DFT results

| Compound | Symmetry | Functional | Result |
|---|---|---|---|
| monoclinic Cs2HgI4 | P2_1/m | r²SCAN+rVV10 | me*[010] 0.34 m0; effective mass of electrons at an angle of 15° to [101] 0.62 m0; effective mass of electrons at an angle of 6° to [10−1] 1.3 m0 |
| orthorhombic Sr2CoO4 | Cmce | r²SCAN+U | me*[010] 3.5 m0; electron effective mass along c 3.5 m0 |
| monoclinic SiS2 | P2_1/c | r²SCAN+rVV10 | electron mass 3° off the c-axis 0.51 m0; me*[010] 0.80 m0; me* at 3° from the (100) plane normal 1.3 m0 |
| orthorhombic RbCdPdF6 | Imma | r2SCAN | electron effective mass along c 1.2 m0; electron effective mass along a 2.4 m0 |
| tetragonal CeMnPuO6 | P4_2nm | r²SCAN+U | ab-plane effective electron mass 48 m0; electron effective mass along c 24 m0 |
| trigonal PaVSiO6 | P312 | r2SCAN | ab-plane effective electron mass 5.3 m0; electron effective mass along c 12 m0 |
| Na2BaSr2Sn2 | R-3m | r2SCAN | ab-plane effective electron mass 0.76 m0; electron effective mass along c 0.28 m0 |
| orthorhombic CsCeHgTe3 | Cmcm | r²SCAN+rVV10 | electron effective mass along a 0.25 m0; electron effective mass along c 0.38 m0; me*[010] 0.77 m0 |
| Rb3(O2)2F | Immm | r2SCAN | electron effective mass along a 3.2 m0; me*[010] 9.7 m0; electron effective mass along c 49 m0 |
| monoclinic Tl3BrF2 | P2_1/m | r²SCAN+rVV10 | me*[010] 0.50 m0; electron effective mass at 9° from the normal to the ab plane 0.51 m0; effective mass of electrons at an angle of 9° to the crystallographic a axis 2.4 m0 |
| tetragonal Hf3Ni4As4 | I-42m | r2SCAN | ab-plane effective electron mass 0.44 m0; electron effective mass along c 2.2 m0 |
| Fr3KF4 | Cmmm | r2SCAN | electron effective mass along c 0.36 m0; me*[010] 0.37 m0; electron effective mass along a 0.40 m0 |
| monoclinic Ca4AsI5 | C2/m | r²SCAN+rVV10 | me*[010] 0.52 m0; effective mass of electrons at an angle of 10° to the crystallographic a axis 0.56 m0; electron effective mass at 10° from the normal to the ab plane 0.69 m0 |
| orthorhombic C4H6MnO6 | P2_12_12_1 | r²SCAN+U+rVV10 | electron effective mass along c 7.0 m0; electron effective mass along a 19 m0 |
| Li2MgPdO4 | P2/m | r2SCAN | me*[010] 1.1 m0; electron mass 5° off the c-axis 1.4 m0; me* at 5° from the (100) plane normal 2.0 m0 |
| orthorhombic Na4Au2SbP | Amm2 | r2SCAN | electron effective mass along a 0.081 m0; me*[010] 0.56 m0; electron effective mass along c 0.62 m0 |
| rhombohedral Zn2V3O8 | R-3m | r²SCAN+U | ab-plane effective electron mass 5.7 m0 |
| rhombohedral Ni3TiSn2(PO4)6 | R3 | r²SCAN+U | ab-plane effective electron mass 28 m0; electron effective mass along c 7.3 m0 |
| monoclinic RbAcTiS4 | P2_1/m | r²SCAN+rVV10 | me*[010] 1.1 m0; electron effective mass along c 2.7 m0; electron effective mass perpendicular to the bc plane 13 m0 |
| monoclinic Tl2Ac2PaS6 | C2/m | r²SCAN+rVV10 | me*[010] 2.0 m0; effective mass of electrons at an angle of 9° to the crystallographic a axis 2.2 m0; electron effective mass at 9° from the normal to the ab plane 6.5 m0 |
| LaZnFeSnO6 | Pc | r²SCAN+U | me* at 18° from the (100) plane normal 32 m0 |
| monoclinic Ag2MoO4 | Cm | r2SCAN | electron effective mass at 14° from the normal to the ab plane 0.64 m0; me*[010] 1.1 m0; effective mass of electrons at an angle of 14° to the crystallographic a axis 1.3 m0 |
| orthorhombic SrZrO3 | Cmcm | r2SCAN | me*[010] 0.45 m0; electron effective mass along c 0.46 m0; electron effective mass along a 3.3 m0 |
| Zn3GaRhO6 | R3m | r2SCAN | ab-plane effective electron mass 0.32 m0; electron effective mass along c 0.43 m0 |